Q: What does r2SCAN give for an O atom (bonded to 3 In; 2.93 Å from the defect) at an O vacancy with one H 2.1 Å away (charge -1; as H on metal; the missing O was bonded to 3 In; the metals nearest to the vacant site are In at 1.6 Å, In at 1.8 Å, In at 2.1 Å, In at 3.6 Å and In at 3.8 Å) in amorphous In2O3 (remark: such values missed their lab check; a learned potential made the glass; it may ionize in a larger cell; metals trap two of the electrons, and in HSE06 such forms are almost never as stable as charge +1)?
A: The ¹⁷O NMR quadrupolar coupling parameter C_Q is 4.58 MHz and the asymmetry parameter η of the electric field gradient tensor is 0.55.

Q: What does r²SCAN+rVV10 give for the band of the symmetric N-H stretch of weakly hydrogen-bonded NH2 bonded to Hf and Si (2 modes per cell) at the reacting site after the step N-H* + N-Hf(NH2)3* → (N)2Hf(NH2)2* + NH3 (earlier: HfCl4 binds at N-H and loses Cl as HCl, then NH3 replaces the grafted group's Cl with NH2, releasing HCl (three times)) on β-phase Si₃N₄ (0001) surface with areal densities of 6.0 NH₂/nm² and 6.0 NH/nm² (1.5 nm² supercell) (remark: such values missed their lab check in r2SCAN+rVV10; the product may have lower forms; rough for a hydrogen-bonded group)?
A: The ν_anh (Morse estimate) is 3265 cm^-1.

Task: estimate the r²SCAN+rVV10 result for SiF₄ adsorption on clean P6_3mc ZnO(101̄0) (non-dissociative adsorption, θ = 0.75 nm⁻²).
Answer: shortest F(adsorbate)-Zn(surface) bond length 2.00 Å, shortest Si(adsorbate)-O(surface) bond length 1.68 Å and maximum change in Si–F bond length upon adsorption 0.211 Å

Q: What does PBEsol ΔSCF on r²SCAN geometries give for Se replacing As paired with Mg replacing Ga in cubic gallium arsenide (charge 0, atom: As with 3 Ga at 2.42 to 2.43 Å and 1 Mg at 2.53 Å, 2.5 Å from the defect) (remark: such values missed their lab check; one k-point can split like atoms by about 0.3 eV)?
A: The As 3d core-level shift (CLS) referenced to the ideal bulk crystal is -0.39 eV.